First-principles data

When YPSe4 (space group #2) is calculated with optB86b-vdW, the enthalpy of formation is -0.8 eV per atom.
When K2CuVTe4 (space group Fddd) is calculated with r2SCAN, the enthalpy of formation is -0.7 eV per atom.